Calculated properties

We ran HSE06 on near-interface C_O plus H in an a-HfO$_2$/a-InGa$_3$Zn$_2$O$_8$ stack (1.9 Å from interface 1 on the amorphous InGa$_3$Zn$_2$O$_8$ side) (remark: one site in one model; one charge is only metastable; this method missed its lab check) and found that its defect level (+1/0) above E$_V$ of a-InGa$_3$Zn$_2$O$_8$ is 3.90 eV.
We ran TASK on near-interfacial V_O defect with one N atom added, a-Al$_2$O$_3$ on a-InGa$_3$Zn$_2$O$_8$ (5.2 Å from interface 1 on the amorphous Al$_2$O$_3$ side) (remark: one site in one model; a metastable level in HSE06; the defect moves or rebonds away from this site; includes a wider rearrangement of the stack; the same calculation in HSE06 missed its lab check) and found that its defect level (+5/+4) above E$_V$ of a-InGa$_3$Zn$_2$O$_8$ is 1.07 eV.